Simulation summary

## Ba2MnAlS5 (space group Cmc2_1)
r²SCAN+rVV10 shifted to the HSE06 gap results
theoretical onset–gap separation (E_onset − E_gap): 0.03 eV
energy at which direct absorption first reaches 10 per micrometre: 2.86 eV
α_direct at λ = 589 nm: 7.1 per μm
ideal solar cell efficiency for a 0.5 μm thick absorber with direct absorption only: 19.8 %

## Hf2N2S (space group P6_3/mmc)
r²SCAN shifted to the HSE06 gap results
theoretical onset–gap separation (E_onset − E_gap): 2.04 eV
energy at which direct absorption first reaches 10 per micrometre: 4.05 eV
α_direct at λ = 589 nm: 0.00 per μm
ideal solar cell efficiency for a 0.5 μm thick absorber with direct absorption only: 0.4 %

## AcP5 (space group P2_1/m)
r²SCAN shifted to the HSE06 gap results
theoretical onset–gap separation (E_onset − E_gap): 0.85 eV
energy at which direct absorption first reaches 10 per micrometre: 2.23 eV
α_direct at λ = 589 nm: 7.8 per μm
ideal solar cell efficiency for a 0.5 μm thick absorber with direct absorption only: 6.8 %

## Cs2HgPb (space group Cmcm)
r²SCAN shifted to the HSE06 gap with spin–orbit coupling results
theoretical onset–gap separation (E_onset − E_gap): 0.09 eV
energy at which direct absorption first reaches 10 per micrometre: 1.31 eV
α_direct at λ = 589 nm: 57 per μm
ideal solar cell efficiency for a 0.5 μm thick absorber with direct absorption only: 23.8 %

## CsBiCuBr6 (space group P1)
r²SCAN+rVV10 shifted to the HSE06 gap results
theoretical onset–gap separation (E_onset − E_gap): 0.16 eV
energy at which direct absorption first reaches 10 per micrometre: 2.00 eV
α_direct at λ = 589 nm: 12 per μm
ideal solar cell efficiency for a 0.5 μm thick absorber with direct absorption only: 24.8 %

## LiBa2Cu3O6 (space group Fmmm)
r²SCAN shifted to the HSE06 gap results
theoretical onset–gap separation (E_onset − E_gap): 0.07 eV
energy at which direct absorption first reaches 10 per micrometre: 2.29 eV
α_direct at λ = 589 nm: 0.95 per μm
ideal solar cell efficiency for a 0.5 μm thick absorber with direct absorption only: 13.7 %

## Ge3As2Se6 (space group R-3m)
r²SCAN+rVV10 shifted to the HSE06 gap results
theoretical onset–gap separation (E_onset − E_gap): 0.02 eV
energy at which direct absorption first reaches 10 per micrometre: 1.02 eV
α_direct at λ = 589 nm: 100 per μm
ideal solar cell efficiency for a 0.5 μm thick absorber with direct absorption only: 17.5 %

## Ac4SeS5 (space group Immm)
r²SCAN+rVV10 shifted to the HSE06 gap results
theoretical onset–gap separation (E_onset − E_gap): 0.91 eV
energy at which direct absorption first reaches 10 per micrometre: 4.23 eV
α_direct at λ = 589 nm: 0.018 per μm
ideal solar cell efficiency for a 0.5 μm thick absorber with direct absorption only: 5.3 %

## PdH2I4 (space group P-1)
r²SCAN+rVV10 shifted to the HSE06 gap results
theoretical onset–gap separation (E_onset − E_gap): 0.39 eV
energy at which direct absorption first reaches 10 per micrometre: 2.58 eV
α_direct at λ = 589 nm: 1.3 per μm
ideal solar cell efficiency for a 0.5 μm thick absorber with direct absorption only: 14.8 %

## C6H16I4N2Pb (space group P2_1/c)
r²SCAN shifted to the HSE06 gap with spin–orbit coupling results
theoretical onset–gap separation (E_onset − E_gap): 0.00 eV
energy at which direct absorption first reaches 10 per micrometre: 2.80 eV
α_direct at λ = 589 nm: 1.9 per μm
ideal solar cell efficiency for a 0.5 μm thick absorber with direct absorption only: 19.9 %

## Rb3PrNd2Te6 (space group C2/m)
r²SCAN+rVV10 shifted to the HSE06 gap results
remark: 4f levels left out
theoretical onset–gap separation (E_onset − E_gap): 0.72 eV
energy at which direct absorption first reaches 10 per micrometre: 2.76 eV
α_direct at λ = 589 nm: 0.00 per μm
ideal solar cell efficiency for a 0.5 μm thick absorber with direct absorption only: 7.0 %

## MnTl2SnPo4 (space group I-42m)
r²SCAN+rVV10 shifted to the HSE06 gap results
theoretical onset–gap separation (E_onset − E_gap): 0.42 eV
energy at which direct absorption first reaches 10 per micrometre: 1.36 eV
α_direct at λ = 589 nm: 33 per μm
ideal solar cell efficiency for a 0.5 μm thick absorber with direct absorption only: 10.1 %